DFT results

* amorphous 1:1:2 indium-gallium-zinc oxide, In atom (bonded to 4 O; 3.42 Å from the defect) at interstitial H (charge +1; as a hydroxyl; nearest metals Ga at 2.4 Å, Zn at 2.5 Å, Zn at 2.6 Å, Zn at 2.8 Å and Ga at 2.9 Å): DFT (r2SCAN) (remark: not checked against measurements; a learned potential made the glass; without the cell's charged background, about 0.2 eV higher per unit of positive charge; with the core hole its sign may differ) initial-state In 1s binding-energy shift (relative to its element's mean in the defect-free film) 0.51 eV, initial-state In 1s binding-energy shift (relative to the same atom without the defect) 0.04 eV
* boron nitride (space group F-43m, #216), (111) CTB, rotation twin, in-plane biaxial strain of −2%: DFT (r2SCAN) expansion normal to the fault 0.017 Å, step in an electron's potential energy across the fault (going towards the cation face) 0.027 eV
* amorphous 3:1:1 indium-gallium-zinc oxide, In atom (bonded to 5 O; 3.20 Å from the defect) at an O vacancy holding two H (charge +2; as one H on metal and a hydroxyl; the missing O was bonded to 3 In and 1 Ga; nearest metals Ga at 1.7 Å, In at 2.3 Å, In at 2.6 Å, In at 2.9 Å and In at 3.3 Å): LAK on r2SCAN geometries (remark: such values missed their lab check, which had only other elements; a learned potential made the glass) quadrupole coupling C_Q of ¹¹⁵In 237 MHz
* (101)-oriented α-cristobalite SiO2 with a single-silanol surface concentration of 4.9 × 10¹⁴ cm⁻², N atom (in C4H14HfN3; bonded to 2 C and Hf; one of 2 alike) of the adsorbed product of the step O-Hf(C5H5)(NMe2)2* + NH3 → O-Hf(NH2)(NMe2)2* + CpH (earlier: HfCp(NMe2)3 binds at O-H and loses NMe2 as HNMe2), θ = 0.61 nm⁻²: PBEsol ΔSCF on r2SCAN+rVV10 geometries (remark: its lab check passed, but had no case like this; the product may have lower forms) core-level N 1s binding energy (from the vacuum level of the adsorbate-free surface, calibrated to one measured line) 403.21 eV
* Ni2Al3 (space group P-3m1), off-center C on Ni's site: RPBE + defect scattering theory (remark: not checked against measurements) residual resistivity in the dilute limit (averaged over directions) 42.2 μΩ cm per at.%
* the reaction MoCl5* → MoCl4* + Cl* on Si-terminated Mo5Si3(110): rev-vdW-DF2 (remark: it probably has a faster way to split) Mo-Cl distance in the transition state (breaking bond) 2.99 Å, magnitude of the transition state's imaginary frequency (rigid slab) 111 cm-1, net Bader charge on the adsorbate in the transition state -1.75 e, zero-point correction to the forward barrier -0.02 eV
* amorphous In-Ga-Zn oxide (In:Ga:Zn = 4:2:3), O atom (bonded to 2 In and 2 Zn; 3.03 Å from the defect) at interstitial H (charge +1; as a hydroxyl; nearest metals Ga at 2.4 Å, In at 2.7 Å, Ga at 2.8 Å, In at 2.8 Å and In at 2.8 Å): LAK on r2SCAN geometries (remark: such values missed their lab check; a learned potential made the glass) quadrupole coupling C_Q of ¹⁷O -2.56 MHz
* baddeleyite-type hafnium(IV) oxide, Zr incorporated on the Hf sublattice, charge -1, spin 1/2, about C1 symmetry, nucleus: Hf with 7 O at 2.04 to 2.26 Å, 3.41 Å from the atom with the most spin: r2SCAN on HSE06 geometries net spin on the atom (in its Voronoi cell) 0.006 electrons
* CdTe (space group F-43m), in tension along [110], other stresses relaxed: DFT (r2SCAN) transverse strain (along [001], at 15% tensile strain) -12.1 %, transverse strain (along [001], at 17.5% tensile strain) -14.6 %, transverse strain (along [001], at 20% tensile strain) -17.2 %, transverse strain (along [001], at 22.5% tensile strain) -19.9 %, transverse strain (along [001], at 23.8% tensile strain) -21.4 %, transverse strain (along [001], at 25% tensile strain) -22.8 %
* organosilicate glass (SiCOH) with 25% of its bridges as Si-CH2-Si (Si32C16O48H32 model), reaction Si-C + HF → Si-F + H-C of one molecule with one Si-C bond, site selected for a low-lying product state, Si–C distance 1.87 Å, first shell of 2 O and 2 C for the attacked Si, 2 H and 2 Si for the leaving C, Si–C–neighbor angles 107°, 111°, 116°: r2SCAN+rVV10 (remark: not checked against measurements; the glass is a bond-switching model) energy of the molecule beside the bond before it reacts (relative to the free gas and the empty glass) -0.54 eV
* H-Si(111) surface with each top Si atom singly terminated, etch step (*Si)3SiBr + Br2(g) → (*Si)2SiBr2 + *SiBr (Br2 breaking the Si-Si back bond), cell area 1.15 nm²: HSE06-D3(BJ)//r2SCAN+rVV10 (remark: its k-points omit Γ, so the gap may be too wide) calculated gap of the thin slab with its surface states (before the step) 1.85 eV, highest occupied level of the slab (before the step, relative to vacuum) -5.50 eV, lowest unoccupied level of the slab (before the step, relative to vacuum) -3.65 eV
* wurtzite AlN with Sr on 8.33% of the cation sites and Hf on 8.33% of the cation sites, stress-free, one quasi-random Al40Sr4Hf4N48 cell: DFT (r2SCAN) (remark: the same calculation in r2SCAN+rVV10 missed its lab check) optical permittivity perpendicular to c 4.67, optical permittivity along c 4.88
* o-ZrO2 (Pca2₁, polar) with 6.25% of O sites vacant and uncompensated, zero stress, Zr32O60 supercell, lowest-energy unconstrained polarization switching path found for 32 formula units: r2SCAN+rVV10 (remark: the saddle is unconfirmed) volume per cation site (at the transition state) 33.62 Å³, calculated band gap (at the transition state) 1.23 eV
* dissociative ionization of gaseous MoF4(OH) to MoF4⁺ + OH + 2e⁻ by electron impact: ωB97M-V//ωB97X-D3(BJ) (remark: not checked against measurements) thermochemical threshold energy at 0 K 12.83 eV
* Si2Cl6 adsorbed on Si-terminated t-MoSi2(112): r2SCAN+rVV10//rev-vdW-DF2 (remark: the same calculation in rev-vdW-DF2 missed its lab check on binding energies) harmonic free energy of adsorption at 10 Pa (200 °C) 0.71 eV, harmonic free energy of adsorption at 10 Pa (300 °C) 0.97 eV, harmonic free energy of adsorption at 10 Pa (400 °C) 1.22 eV
* reaction Mo(NH)* → Mo* + NH* on Mo/N-terminated β-Mo2N(001): rev-vdW-DF2 (remark: this method puts whole depositions too far uphill; the program warned about an electronic state) reaction energy (each species adsorbed separately) 0.08 eV
* O interstitial in amorphous In-Ga-Zn-O (In:Ga:Zn = 5:1:6), at a site where it rests at charge 0 as a peroxide ion, with O bonded to In at 2.24 Å, In at 2.31 Å, Zn at 2.42 Å, and O bonded to In at 2.20 Å, In at 2.31 Å, In at 2.35 Å: DD-PBE0 (remark: a learned potential made the glass; not checked against measurements, and a related check on crystals missed; one site in one model) transition level below conduction band (0/-2) 0.92 eV, transition level above valence band (0/-2) 2.00 eV
* gas-phase reaction HBr → Br + H: r2SCAN-D4//PBE0-D3(BJ) (remark: not checked against measurements) reaction enthalpy at 298 K 361.0 kJ/mol
* H_i at the CoSi2(111)/3C-SiC(111) CSL interface (both surfaces Si-terminated), 1 solute per 1.10 nm², 9:13 surface unit cell match, twist angle 13.9°, SiC strain 1.5% and 1.5%: DFT-PBEsol (remark: the same calculation in r2SCAN missed its lab check; an idealized interface, with no sites tried inside the SiC; includes a transfer of charge that parted faces wouldn't have) Rice-Wang change in the work of separation per solute atom (negative if embrittling) (solute on the SiC fracture surface) -1.42 eV
* gas-phase reaction Ag(hfac)(C2H4) → Ag(hfac) + C2H4, hfac: hexafluoroacetylacetonato: a collision-limit estimate on CCSD(T)//PBE0-D3(BJ) (remark: not checked against measurements) log10 of an upper bound on the high-pressure rate constant in s⁻¹ (200 °C) 5.6, log10 of an upper bound on the high-pressure rate constant in s⁻¹ (300 °C) 7.8, log10 of an upper bound on the high-pressure rate constant in s⁻¹ (400 °C) 9.3
* the gas-phase reaction TaEt5 + HF → TaEt4F + C2H6: transition-state theory on CCSD(T)//PBE0-D3(BJ) (remark: not checked against measurements; the reactants first form a complex; the barrier from the reactants' complex may be much higher) log10 of the rate per molecule in s⁻¹ under 100 Pa of the co-reactant (200 °C) 2.2, log10 of the rate per molecule in s⁻¹ under 100 Pa of the co-reactant (300 °C) 2.2, log10 of the rate per molecule in s⁻¹ under 100 Pa of the co-reactant (400 °C) 2.2
* dissociative electron attachment to gas-phase RhO yielding O⁻ and Rh: ωB97M-V//ωB97X-D3(BJ) (remark: not checked against measurements; a ground state's spin is unsure; an atom's spin-orbit lowering may be too small) thermochemical threshold energy at 0 K 2.58 eV
* gas-phase oxidative addition of SiH4 to Ru(C6H6) to form RuH(C6H6)(SiH3): ωB97M-V//ωB97X-D3(BJ) (ωB97X-V for some structures) (remark: this method missed its lab check on transition metals' reaction enthalpies) reaction enthalpy at 298 K -166.5 kJ/mol, Gibbs energy of reaction at 100 °C and 1 bar -115.7 kJ/mol, Gibbs energy of reaction at 200 °C and 1 bar -101.6 kJ/mol, Gibbs energy of reaction at 300 °C and 1 bar -87.5 kJ/mol, Gibbs energy of reaction at 400 °C and 1 bar -73.6 kJ/mol
* gas-phase reaction SnCl(OH)3 → Sn(OH)3 + Cl: PBE0-D3(BJ) bond dissociation enthalpy at 298 K 360.0 kJ/mol, reaction entropy at 298 K and 1 bar 130 J/(mol K)
* platinum dialuminide (space group Fm-3m, #225), nitrogen trapped by the platinum vacancy, N uptake from NH3 with H2 evolution, at a site bordered by 4 Al, counting the cost of creating the vacancy by moving one Pt to its elemental phase: DFT (r2SCAN) (remark: not checked against measurements) solution energy (without zero-point energy) 3.35 eV, solution energy (with zero-point energy) 2.90 eV
* the reaction SiI3N(C(CH3)(NCH3))(CH3)* → Me-amd* + SiI3* on Ni/Si-terminated NiSi(111), Me-amd: N,N'-dimethylacetamidinate: harmonic transition-state theory on RPBE//rev-vdW-DF2 (remark: a lower, chelated state may have been missed; a lower path, on which other bonds change too, may exist; only an estimate, as no saddle converged; the reactant is unbound in this method, so this means little) log10 of the forward rate constant in s⁻¹ (200 °C) 3.1, log10 of the forward rate constant in s⁻¹ (300 °C) 4.8, log10 of the forward rate constant in s⁻¹ (400 °C) 5.9
* reaction RhCl(PF3)2* → RhCl(PF3)* + PF3* on Si-terminated MnP-type RhSi(011) (axes b < a < c): r2SCAN+rVV10//rev-vdW-DF2 (remark: the same calculation in rev-vdW-DF2 missed its lab check; it probably has a faster way to split) activation barrier from the adsorbed reactant 0.85 eV, energy of the transition state relative to the gas-phase reactant -3.27 eV
* H at O's lattice site in an m-HfO2(010) stack between Mo(110) electrodes, 1.8 Å from the outermost atomic plane of the electrode at interface 1, coordinated by 2 Hf and 2 Mo, 9.4×10¹³ cm⁻²: LAK (remark: one site in one model; the defect moves or rebonds away from this site; only its sign was checked against measurements) shift of the electron barrier (positive if the effective work function rises) 0.01 eV
* gas-phase negative ion formation via e⁻ + CFCl2I → CFClI + Cl⁻: ωB97M-V//ωB97X-D3(BJ) (remark: not checked against measurements) thermochemical threshold energy at 0 K -0.39 eV
* the reaction PH* → H* + P* on Ir(111): harmonic transition-state theory on optB88-vdW//rev-vdW-DF2 (remark: the same calculation in rev-vdW-DF2 missed its lab check on barriers; the saddle is mainly another motion than the bond's breaking) log10 of the forward rate constant in s⁻¹ (200 °C) 9.2, log10 of the forward rate constant in s⁻¹ (300 °C) 9.9, log10 of the forward rate constant in s⁻¹ (400 °C) 10.4, log10 of the backward rate constant in s⁻¹ (300 °C, per site at unit coverages) 4.3
* reaction Zn(dmap)* → Zn* + dmap* on Ni(111), dmap: 1-dimethylamino-2-propoxide: harmonic transition-state theory on rev-vdW-DF2 (remark: this method missed its lab check on barriers) log10 of the forward rate constant in s⁻¹ (200 °C) 6.6, log10 of the forward rate constant in s⁻¹ (300 °C) 7.7, log10 of the forward rate constant in s⁻¹ (400 °C) 8.5, log10 of the backward rate constant in s⁻¹ (300 °C, per site at unit coverages) 7.0
* gas-phase reaction GaMe2(NMe2) → GaMe2 + NMe2: PBE0-D3(BJ) Ga-N distance to the leaving ligand in the reactant 1.824 Å, total Wiberg-Mayer bond order to the leaving ligand 1.00, relaxed force constant of the bond that breaks 349 N/m, Bader charge on the leaving ligand in the reactant -0.56 e, electronic dissociation energy to unrelaxed fragments 338 kJ/mol